First-principles data

formula & symmetry & system & theory & remark & result \\
\hline
argutite (germanium dioxide) & - & Cr$_{\mathrm{Ge}}$ defect, M$_{tot}$ = 1 μ_B at q = +1, M$_{tot}$ = 2 μ_B at q = 0 & HSE06 & such energies were too low in their lab check & E$_{em}$ for electron capture at q = +1 (vertical, if radiative) 2.78 eV; vertical excitation energy from the VBM to the defect level, initial charge state +1 0.99 eV \\
zinc-blende SiGe & F$\bar{4}$3m & Ag$_{\mathrm{Si}}$ defect, chemically ordered alloy, total spin moment of 1 μ_B in the 0 charge state and 2 μ_B in the -1 charge state & HISS & the spin is unsure; such values missed their lab check & E$_{em}$ for electron capture at q = 0 (vertical, if radiative) 0.59 eV; E$_{abs}$ for electron photoemission to the conduction band from q = -1 (vertical) 0.82 eV; E$_{em}$^vert (h⁺ capture, initial q = -1) 0.53 eV; vertical excitation energy from the VBM to the defect level, initial charge state 0 0.76 eV \\
HfZrO4 & Pc & Sc on Hf's site next to a vacancy of O, on the O site with 2 Hf + 1 Zr neighbours at a mean 2.11 Å, net spin 1 μB at charge -2 and 0 μB at charge -3, in a metastable form at charge -2 & DD-r2SCAN & the pair isn't bound at some charges; the host also self-traps holes; such values missed their lab check & E$_{em}$^vert (h⁺ capture, initial q = -3) 4.67 eV \\
zinc-blende gallium arsenide & - & Pd$_{\mathrm{Ga}}$ defect, M$_{tot}$ = 2 μ_B at q = -1, M$_{tot}$ = 1 μ_B at q = -2 & HISS & the spin is unsure; such values missed their lab check & E$_{em}$ for electron capture at q = -1 (vertical, if radiative) 0.33 eV; E$_{abs}$ for electron photoemission to the conduction band from q = -2 (vertical) 0.65 eV; E$_{em}$^vert (h⁺ capture, initial q = -2) 1.07 eV; vertical excitation energy from the VBM to the defect level, initial charge state -1 1.39 eV \\